At the transition-state theory with Eckart tunneling on PBE0-D3(BJ)//ωB97X-D3(BJ) level, the gas-phase protolysis Pt(CH3)(NH2)2Cp + NH3 → Pt(NH2)3Cp + CH4 (remark: the same calculation in ωB97M-V missed its lab check on rates) shows a log10 k$_{HPL}$ at 100 °C (k in cm³/molecule/s) of -35.6, a log10 k$_{HPL}$ at 200 °C (k in cm³/molecule/s) of -31.1, a log10 k$_{HPL}$ at 300 °C (k in cm³/molecule/s) of -28.1 and a log10 k$_{HPL}$ at 400 °C (k in cm³/molecule/s) of -25.9.
At the hybrid DFT (HSE06) level, Mn$_{i}$ in germanium-I (at the measured lattice, charge +1, spin 2, about C3v symmetry, nucleus: Mn with 10 Ge at 2.46 to 2.89 Å, part of the defect and with the most spin) (remark: transition-metal guests' couplings missed their lab check; the orbital term is left out, and may be large) shows an isotropic part of the manganese-55 hyperfine interaction of -109 MHz and an axial hyperfine constant b(⁵⁵Mn) (A∥ = A$_{iso}$ + 2b) of -15.3 MHz.
At the HISS level, a Si dangling bond (backed by three Si, a centre of the Pb family) near the interface of Si(110)/SiO$_{2}$ system (0.9 Å into the Si from interface 1, total charge 0, reaction: Si• + H2S → Si-SH + H) (remark: one path at one site in one model; the bonds that change differ from those named; the released atom ends up bonded, not free; the products have a lower arrangement; not checked against measurements) shows a FS energy referenced to the separated reactants, neutral dangling bond and gas-phase H$_{2}$S of 0.62 eV.
According to hybrid DFT (HSE06), Mn$_{Sc}$ in ScAl$_{7}$N$_{8}$ (Cm) (an ordered alloy) (remark: less sure for a partly filled d or f shell; the host's gap may be too narrow; this method missed its lab check) has a (+1/+2) level relative to the valence band maximum of 1.05 eV, a (+1/+2) level's depth below the conduction band minimum of 4.29 eV, a (0/+1) level relative to the valence band maximum of 1.64 eV, a (0/+1) level's depth below the conduction band minimum of 3.71 eV, a (-1/0) level relative to the valence band maximum of 2.49 eV and a (-1/0) level's depth below the conduction band minimum of 2.85 eV.
At the HSE06 ΔSCF on r²SCAN geometries level, a Cl$_{O}$-V$_{Zr}$ pair in monoclinic zirconium oxide (P2$_{1}$/c) (charge -1, on the O site with 3 Zr at 2.05 to 2.16 Å, atom: Cl with 1 O at 1.67 Å and 2 Zr at 2.94 to 3.25 Å, part of the defect) (remark: such values missed their lab check, which had only other elements) shows a Cl 2p BE shift referenced to the chlorine-on-oxygen defect with charge +1 of 0.87 eV.
At the r²SCAN+rVV10 level, the band of the Hf-O stretch of OH bonded to Hf (one mode per cell) at the reacting site before the step O-H* + O-MoO2Cl* → (O)2MoO2* + HCl (earlier: MoO2Cl2 binds at O-H and loses Cl as HCl) on hydroxyl-terminated monoclinic HfO$_{2}$($\bar{1}$11) with 2.3 terminal and 2.3 bridged OH per nm² (1.3 nm² cell) (remark: such values missed their lab check in r2SCAN+rVV10; other bonds also changed, which the equation doesn't show) shows a band position (harmonic approximation) of 543 cm-1 and a harmonic wavenumber after deuteration (H → D) of 546 cm-1.
At the r²SCAN+rVV10//rev-vdW-DF2 level, the dissociation of adsorbed CH$_{4}$ into adsorbed CH$_{3}$ and adsorbed H on the Si-terminated (10$\bar{1}$2) surface of NbSi$_{2}$ precovered with 7.8 CH$_{3}$ per nm² (1.53 nm² cell) (remark: the same calculation in rev-vdW-DF2 missed its lab check on clean surfaces' barriers; the surface itself rearranges; the layer rearranges into a higher form than its reference, and a lower one may exist; may include a further rebuilding of the surface) shows an E$_{a}$,rev (from separately adsorbed products) of 0.84 eV.
According to RPBE on rescaled r²SCAN geometries, a free-standing 0.81 nm diameter [100] nanowire of OsSi (Pm-3m) (12 atoms per repeat, as Os6Si6) (remark: this method missed its lab check on elements' work functions) has a workfunction ϕ of 4.50 eV.
At the DFT (PBEsol) level, diffusion of Ta along the fcc Rh Σ5 (210)[001] symmetric tilt GB (remark: the same calculation in r2SCAN missed its lab check) shows an E$_{a}$ along [001], with any defect formation energy included of 2.35 eV, an E$_{a}$ along [1$\bar{2}$0], with any defect formation energy included of 2.64 eV, a change in diffusion activation energy from bulk to boundary (direction of lowest activation energy) of -1.71 eV and a segregation-corrected activation energy difference, Q$_{gb}$ + E$_{seg}$ − Q$_{bulk}$ (easiest direction) of -1.83 eV.
At the HSE06 on r²SCAN geometries level, an O atom (bonded to 3 Ga; 2.45 Å from the defect) at an O vacancy holding one H (charge +1; as H on metal; the missing O was bonded to 3 Ga; nearest metals Ga at 2.0 Å, Ga at 2.0 Å, Ga at 2.2 Å, Ga at 3.1 Å and Ga at 3.3 Å) in amorphous Ga2O3 (remark: such values missed their lab check; a learned potential made the glass) shows a ¹⁷O QCC (C_Q) of 6.23 MHz.
According to PBE0-D3(BJ), the gas-phase reaction MoCl4(NCMe)2 + H2 → MoHCl3(NCMe)2 + HCl (NCMe: acetonitrile) (remark: not checked against measurements) has a reaction entropy change at 298 K, 1 bar of 42 J/(mol K).
According to DFT (PBEsol), the band of the bend of SiH bonded to Ge and two Si (2 modes per cell) at the reacting site after the step SiH2Cl2(g) → SiH2Cl* + Cl* (at two bonded surface atoms (bare Si and bare Ge)) on otherwise H-terminated Si(110) (1.3 nm² cell) (remark: not checked against measurements; the product may have lower forms; rough, from few k-points) has an in-plane IR intensity per cell (x + y) of 470 km/mol.